Computed values

Formula; System; Method; Remark; Shift of the top interface's electron barrier from the stoichiometric interface's [eV]
a shorted capacitor of polar (Pca21) HfO2 (001) between Mo(110) electrodes; 8 cation planes thick, bcc Mo strained to fit the film, abrupt single-domain model, polarization counted from cubic fluorite, with 1/2 O removed and 1/2 N added for each outermost cation at its top interface, polarized away from the top interface; r2SCAN+rVV10; not checked against measurements; 0.15
orthorhombic (Pca2_1) ZrO2(001) ferroelectric capacitor with Ti-terminated TiN(111) electrodes at zero bias; 8 cation planes thick, rock-salt TiN strained to fit the film, abrupt single-domain model, polarization counted from cubic fluorite, with 1 O removed for each outermost cation at its top interface, polarized away from the top interface; PBEsol on r2SCAN+rVV10 geometries; "not checked against measurements; a band edge is near the Fermi level in r2SCAN+rVV10, so carriers may spill into the film; electrons in the film probably pin an interface's barrier; a band edge is near the Fermi level in r2SCAN+rVV10, so carriers may spill into the film in the reference capacitor; electrons in the film probably pin an interface's barrier in the reference capacitor"; 0.23